threefold-coordinated Ga atom with one dangling bond and three N neighbours, near the interface between Si$_3$N$_4$ and the polar faces of GaN, 0.6 Å into the GaN from interface 1, the Ga face, (0001), of GaN against Si3N4, total charge 0, reaction: Ga• + HF → Ga-F + H | LC-ωPBE (remark: one path at one site in one model; the released atom ends up bonded, not free; an end point may not be fully relaxed; more than one step, with one saddle converged; not checked against measurements) | energy of the transition state relative to the neutral dangling bond alone and HF in the gas 0.78 eV